First-principles data

Calculations on an In atom (bonded to 5 O at 2.07 to 2.18 Å; 2.6 Å from the defect's centre; 2.4 Å into the amorphous In2O3 from the interface) at an O vacancy (charge +2; at the interface) in a stack of amorphous HfO2 on amorphous In2O3 with HSE06 (remark: one small model of the interface; includes a wider rearrangement of the stack) yield a ground-state intrinsic atomic orbital (IAO) charge on the indium atom of 1.20 e.